DFT results

* NbN [No. 187], Si diffusing by the vacancy mechanism, substituting for N, as a complex with a vacant N site: PBEsol on r2SCAN geometries (remark: not checked against measurements; activation energies built on it missed their lab check) migration barrier within the (001) plane 3.32 eV, upper-bound activation energy for migration in three dimensions 5.80 eV, maximum saddle-point energy of the dopant-moving jumps, with the lowest dopant–vacancy pair as zero 2.20 eV
* monoclinic HfO2 [P21/c], Fe migration by the interstitial mechanism, path: the lowest for long-range travel within one plane, charge 0: DFT-PBEsol (remark: not checked against measurements) Em 2.38 eV, pressure derivative of the migration barrier, dE_m/dP 7.6 Å³
* MoC [No. 187], Al diffusing by the vacancy mechanism, substituting for Mo, as a complex with a vacant Mo site: DFT (r2SCAN) (remark: not checked against measurements; activation energies built on it missed their lab check) migration barrier within the (001) plane 2.54 eV, upper-bound activation energy for migration in three dimensions 3.43 eV, maximum saddle-point energy of the dopant-moving jumps, with the lowest dopant–vacancy pair as zero 0.98 eV
* Ta2C [No. 164], Ni diffusing by the vacancy mechanism, substituting for Ta, as a complex with a vacant Ta site: HSE06 on r2SCAN geometries (remark: not checked against measurements; a hybrid on so coarse a k-mesh is unreliable in a metal; activation energies built on it missed their lab check) migration barrier within the (001) plane 3.53 eV